Computed values

Within r2SCAN, neutral antisite cobalt on the antimony sublattice in cobalt(II) antimonate (#162) (27-atom cell) (remark: not the ground state) is found to have a mean outward NN displacement Δr around the defect of -0.081 Å and a maximum host-atom displacement of 0.107 Å.
Within r2SCAN, a neutral Ga vacancy in Fe3Ga (Pm-3n) (32-atom cell) is found to have a mean outward NN displacement Δr around the defect of -0.070 Å and a maximum host-atom displacement of 0.076 Å.
A neutral niobium vacancy defect (site 4 of 6) in Nb13Au3 (#47) (32-atom cell) was studied in r2SCAN, where its mean outward NN displacement Δr around the defect equals -0.004 Å and its maximum host-atom displacement equals 0.168 Å.
A neutral nickel vacancy defect (site 1 of 5) in MoNi14Ge (#123) (32-atom cell) was studied in PBEsol, where its mean outward NN displacement Δr around the defect equals -0.028 Å and its maximum host-atom displacement equals 0.047 Å.
Within r2SCAN, a neutral magnesium vacancy defect (next to 2 Cu, 1 Ir, 5 La and 4 Mg) in Mg4La2IrCu (#38) (24-atom cell) is found to have a mean outward NN displacement Δr around the defect of -0.007 Å and a maximum host-atom displacement of 0.125 Å.
A neutral Pd-on-Zr antisite in HfZr2Pd (P4/mmm) (32-atom cell) was studied in r2SCAN, where its mean outward NN displacement Δr around the defect equals -0.011 Å and its maximum host-atom displacement equals 0.096 Å.
Within r2SCAN, neutral antisite nickel on the arsenic sublattice (site 2 of 2) in Hf3Ni4As4 (#42) (33-atom cell) is found to have a mean outward NN displacement Δr around the defect of 0.313 Å and a maximum host-atom displacement of 0.560 Å.
Within r2SCAN, a neutral scandium vacancy defect (next to 5 Bi and 1 Te) in Sc5Bi4Te (#87) (30-atom cell) is found to have a mean outward NN displacement Δr around the defect of -0.040 Å and a maximum host-atom displacement of 0.064 Å.
A neutral arsenic vacancy defect (site 2 of 4) in Ga6Al2As7Sb (#25) (32-atom cell) was studied in r2SCAN, where its mean outward NN displacement Δr around the defect equals -0.240 Å and its maximum host-atom displacement equals 0.310 Å.
Within r2SCAN, a neutral copper vacancy defect (5-fold site) in Ba2MgCu3As4 (#115) (30-atom cell) is found to have a mean outward NN displacement Δr around the defect of 0.103 Å and a maximum host-atom displacement of 0.152 Å.
A neutral chlorine vacancy defect in RbLi2InCl6 (#148) (30-atom cell) was studied in HSE06, where its mean outward NN displacement Δr around the defect equals 0.175 Å and its maximum host-atom displacement equals 0.373 Å.
A neutral Al-on-Ba antisite (14-fold site) in Ba5Al6 (P-6m2) (33-atom cell) was studied in r2SCAN, where its mean outward NN displacement Δr around the defect equals -0.135 Å and its maximum host-atom displacement equals 0.578 Å.